Na2Li(NH2)3 (P42/m), H vacancy, site 8k at 0.24 0.31 0.43
functional: r2SCAN with HSE06 band edges
charge-state transition level (2+/3+) referenced to the VBM: 0.79 eV
charge-state transition level (2+/3+) under the CBM: 3.20 eV
charge-state transition level (+/2+) referenced to the VBM: 1.66 eV
charge-state transition level (+/2+) under the CBM: 2.33 eV
charge-state transition level (0/+) referenced to the VBM: 1.94 eV
charge-state transition level (0/+) under the CBM: 2.05 eV

Cu3POSe3 (Cm), F on O's site
functional: DD-RSH-CAM
charge-state transition level (-/+) referenced to the VBM: 0.66 eV
charge-state transition level (-/+) under the CBM: 1.06 eV

Sn₃In₄O₁₂ (P1), Va_Sn, site 1a: 0.26 0.08 0.54
functional: HSE06
charge-state transition level (2+/4+) referenced to the VBM: 0.77 eV
charge-state transition level (2+/4+) under the CBM: 1.98 eV

IrSb₂ (P2₁/c), Te_Sb, 4e (0.16, 0.64, 0.32)
functional: HSE06
remark: further charges may be stable
charge-state transition level (-/+) referenced to the VBM: 0.47 eV
charge-state transition level (-/+) under the CBM: 0.29 eV

Hf3SnO8 (P2), Hf vacancy, site 1a at 0 0 0
functional: r2SCAN with HSE06 band edges
charge-state transition level (3+/4+) referenced to the VBM: 0.98 eV
charge-state transition level (3+/4+) under the CBM: 4.53 eV

SrAgP (P63/mmc), Fe on Ag's site
functional: HSE06
charge-state transition level (0/+) referenced to the VBM: 0.12 eV
charge-state transition level (0/+) under the CBM: 0.77 eV

Nb₃CuO₈ (P2₁/c), Cl_O, 4e (0.15, 0.07, 0.45)
functional: HSE06
remark: further charges may be stable
charge-state transition level (0/+) referenced to the VBM: 1.27 eV
charge-state transition level (0/+) under the CBM: 0.51 eV

BeCdSn2As4 (I-4), O on As's site
functional: HSE06
charge-state transition level (0/+) referenced to the VBM: 0.11 eV
charge-state transition level (0/+) under the CBM: 0.72 eV
charge-state transition level (-/0) referenced to the VBM: 0.25 eV
charge-state transition level (-/0) under the CBM: 0.58 eV

cubic Y₂O₃ (Ia3̄), Sb_Y, site 8a: 0 0 0
functional: DD-RSH-CAM
charge-state transition level (0/2+) referenced to the VBM: 4.31 eV
charge-state transition level (0/2+) under the CBM: 2.76 eV
charge-state transition level (2-/0) referenced to the VBM: 5.61 eV
charge-state transition level (2-/0) under the CBM: 1.45 eV

CuGa2AsS2 (I-4m2), F on S's site
functional: HSE06
remark: further charges may be stable
charge-state transition level (-/+) referenced to the VBM: 0.95 eV
charge-state transition level (-/+) under the CBM: 0.21 eV

M-TaHoO₄, Mg_Ho
functional: r2SCAN with HSE06 band edges
remark: 4f levels left out
charge-state transition level (2+/3+) referenced to the VBM: 0.23 eV
charge-state transition level (-/0) referenced to the VBM: 0.87 eV
charge-state transition level (-/0) under the CBM: 4.84 eV

Ga₂MgSiN₄ (I4̄2m), vanadium-on-Mg substitution
functional: r2SCAN with HSE06 band edges
charge-state transition level (2+/3+) referenced to the VBM: 0.40 eV

ZnCd₃S₄ (P4̄3m), Cdᵢ
functional: r2SCAN with HSE06 band edges
remark: further charges may be stable
charge-state transition level (+/2+) referenced to the VBM: 2.21 eV
charge-state transition level (+/2+) under the CBM: 0.12 eV
charge-state transition level (0/+) referenced to the VBM: 2.30 eV
charge-state transition level (0/+) under the CBM: 0.03 eV

Wadsley–Roth Nb₉O₂₅P (I4̄), Va_Nb, at (x, y, z) = (0.11, 0.67, -0.0), Wyckoff 8g
functional: r2SCAN with HSE06 band edges
remark: By its imaginary polar vibration the perfect crystal would distort at 0 K, and these numbers are for the undistorted form
charge-state transition level (0/+) referenced to the VBM: 1.08 eV

amorphous zirconium-oxygen (33.3 at.% Zr and 66.7 at.% O), Ptᵢ, mean value for the sites sampled
functional: HSE06
remark: this method failed its lab check; a learned potential made the glass
charge-state transition level (0/2+) referenced to the VBM: 2.85 eV
charge-state transition level (0/2+) under the CBM: 2.36 eV

Pt₃Ta₂Se₈ (Pbam), Mo_Ta
functional: HSE06
remark: further charges may be stable
charge-state transition level (0/+) referenced to the VBM: 0.64 eV
charge-state transition level (0/+) under the CBM: 0.53 eV

1T-HfSe2 (P-3m1), Ta on Hf's site
functional: HSE06
charge-state transition level (0/+) referenced to the VBM: 0.77 eV
charge-state transition level (0/+) under the CBM: 0.41 eV

double perovskite NbDySr₂O₆, Va_Nb
functional: r2SCAN with HSE06 band edges
remark: 4f levels left out
charge-state transition level (-/0) referenced to the VBM: 1.97 eV
charge-state transition level (-/0) under the CBM: 2.90 eV

MgCu₂GeTe₄ (I4̄2m), Sb_Ge
functional: HSE06
charge-state transition level (0/+) referenced to the VBM: 0.46 eV
charge-state transition level (0/+) under the CBM: 0.42 eV

amorphous germanium-oxygen (33.3 at.% Ge and 66.7 at.% O), Cᵢ, mean value for the sites sampled
functional: HSE06
remark: this method failed its lab check; a learned potential made the glass; the carrier often lies away from the defect
charge-state transition level (-/0) referenced to the VBM: 5.02 eV
charge-state transition level (-/0) under the CBM: 0.20 eV

MgCaBaSbP (Cmc2₁), O_P
functional: DD-RSH-CAM
charge-state transition level (0/+) referenced to the VBM: 0.96 eV
charge-state transition level (0/+) under the CBM: 0.47 eV

amorphous aluminum-nitrogen-oxygen (42.9 at.% Al, 14.3 at.% N and 42.9 at.% O), Agᵢ, mean value for the sites sampled
functional: HSE06
remark: this method failed its lab check in oxides; a learned potential made the glass; the carrier often lies away from the defect
charge-state transition level (+/2+) referenced to the VBM: 0.55 eV
charge-state transition level (+/2+) under the CBM: 4.02 eV

Cu₂BaO₂ (I4₁/amd), Baᵢ
functional: r2SCAN with HSE06 band edges
remark: further charges may be stable
charge-state transition level (+/2+) referenced to the VBM: 2.49 eV
charge-state transition level (+/2+) under the CBM: 0.09 eV
charge-state transition level (0/+) referenced to the VBM: 2.54 eV
charge-state transition level (0/+) under the CBM: 0.04 eV

SbSiTe₃ (R3̄), I_Te
functional: HSE06
remark: further charges may be stable
charge-state transition level (-/+) referenced to the VBM: 0.82 eV
charge-state transition level (-/+) under the CBM: 0.10 eV